At the GGA-PBEsol level, α-In2Se3-type AlInSeTe2 monolayer, atomic planes Te/Al/Se/In/Te from bottom to top (polarization-flipped form with the fourfold metal on top, at the lattice of the polar form with the fourfold metal at the bottom) (remark: not checked against measurements; the gap closes away from the polar form, so it's sensitive to the k-mesh) shows a ΔE relative to the polar phase of 115.10 meV per 5-atom cell.
At the GGA-PBEsol level, an α-In2Se3-type monolayer of Ga2Se3 (at -1% biaxial strain, in a form with both metals fourfold, on the polar form's lattice) (remark: not checked against measurements; the gap closes away from the polar form, so it's sensitive to the k-mesh) shows a ΔE relative to the polar phase of 92.21 meV per 5-atom cell.
At the GGA-PBEsol level, a single quintuple layer of Al2S2Se in the α-In2Se3 type with S-Al-S-Al-Se atomic sheets from the bottom (relative to the polar form with its fourfold metal at the bottom, AbCaB form (both metals sixfold, middle anion centred), on the polar lattice) (remark: not checked against measurements) shows a ΔE relative to the polar phase of 208.21 meV per 5-atom cell.
At the GGA-PBEsol level, GaInSe3 monolayer, α-In2Se3 structure, selenium-gallium-selenium-indium-selenium from the bottom (centred-middle-anion AbCaB stacking, both metals sixfold, relaxed cell, referenced to the polar form with its fourfold metal below) (remark: not checked against measurements) shows a ΔE relative to the polar phase of 347.50 meV per 5-atom cell.
At the GGA-PBEsol level, an In2S3 monolayer (α-In2Se3 prototype) (at +1% biaxial strain, in a form with sixfold metals and the middle anion off-centre, on the polar form's lattice) (remark: not checked against measurements) shows a ΔE relative to the polar phase of 0.86 meV per 5-atom cell.
At the r2SCAN+rVV10 level, a single quintuple layer of In2Se2Te in the α-In2Se3 type with Se-In-Se-In-Te atomic sheets from the bottom (the polar form is the one with its fourfold metal below, lowest form kept from a search in a 3×1 cell, on the polar form's lattice, space group P1) (remark: not checked against measurements; rough, as the gap is nearly or fully closed; only roughly relaxed, and may have returned to the polar or another known form) shows a ΔE relative to the polar phase of 30.00 meV per 5-atom cell, a magnitude of the electrostatic potential step across it of 0.09 V and an out-of-plane distance Δz between the two surface atomic planes of 6.81 Å.
At the r²SCAN level, AlGaSe3 monolayer, α-In2Se3 structure, selenium-aluminum-selenium-gallium-selenium from the bottom (a polar form but with AbBaC stacking, at its own relaxed lattice constant, the polar form being the fourfold-metal-below one) (remark: not checked against measurements) shows a ΔE relative to the polar phase of -5.44 meV per 5-atom cell.
At the r2SCAN+rVV10 level, a monolayer of In2SSe2 adopting the α-In2Se3 structure, layer sequence Se–In–Se–In–S from top to bottom (reversed form (fourfold metal on top), relaxed cell, vs. polar form with fourfold metal at bottom) (remark: not checked against measurements) shows a ΔE relative to the polar phase of 6.78 meV per 5-atom cell.
At the GGA-PBEsol level, AlInSe3 monolayer, α-In2Se3 structure, selenium-aluminum-selenium-indium-selenium from the bottom (the polar form is the one with its fourfold metal below, in a form with sixfold metals and the middle anion off-centre, on its own relaxed lattice) (remark: not checked against measurements) shows a ΔE relative to the polar phase of -7.39 meV per 5-atom cell.
At the LDA level, a single quintuple layer of Ga2S2Se in the α-In2Se3 type with S-Ga-S-Ga-Se atomic sheets from the bottom (relative to the polar form with its fourfold metal at the bottom, AbCaB form (both metals sixfold, middle anion centred), on the polar lattice) (remark: not checked against measurements) shows a ΔE relative to the polar phase of 412.65 meV per 5-atom cell.
At the r2SCAN+rVV10 level, a monolayer of In2SeTe2 adopting the α-In2Se3 structure, layer sequence Te–In–Te–In–Se from top to bottom (relative to the polar form with its fourfold metal at the bottom, AbCaB form (both metals sixfold, middle anion centred), on the polar lattice) (remark: not checked against measurements; rough, as the gap is nearly or fully closed) shows a ΔE relative to the polar phase of 94.35 meV per 5-atom cell.
At the LDA level, an Al2Se3 monolayer (α-In2Se3 prototype) (in a form that is polar, but stacked as AbBaC, on its own relaxed lattice) (remark: not checked against measurements) shows a ΔE relative to the polar phase of 2.28 meV per 5-atom cell.
At the r²SCAN level, single-layer α-In2Se3-structured Al2SeTe2 with atomic planes Te/Al/Se/Al/Te from the bottom up (in a form that is polar, but stacked as AbBaC, on the polar form's lattice) (remark: not checked against measurements) shows a ΔE relative to the polar phase of 14.21 meV per 5-atom cell.